DFT results

formula & system & functional & remark & result \\
\hline
aqueous reaction of OH⁻ and N(CH₃)₄⁺ with Si(NH₂)F₂-NHSiH₃ (a model cluster for Si3N4) that breaks the Si–N bond & 3 additional explicit water molecules, 1 M preassociated etchant, alternative associative pathway, not the lowest path found & r2SCAN-D4/SMD//B3LYP-D4 & this method missed its lab check; ωB97M-V's Si-N barriers are far below those from measured etch rates & Gibbs energy barrier at 25 °C (largest rise from the reactants or any minimum reached first) 49.1 kJ/mol \\
oxidation of the Si-Si bond in the SiF₃-Si(SiH₃)₂GeH₃ cluster (a model for SiGe) by the HO₂⁻ anion in aqueous medium & 3 more waters included explicitly, 1 mol dm⁻³ etchant, oxidation proceeds stepwise & ωB97M-V/SMD//B3LYP-D4 & this method missed its lab check & Gibbs energy barrier at 25 °C (largest rise from the reactants or any minimum reached first) 37.4 kJ/mol; log10 of the Eyring rate per bond in s⁻¹ (25 °C, 1 mol/L of etchant) 6.2 \\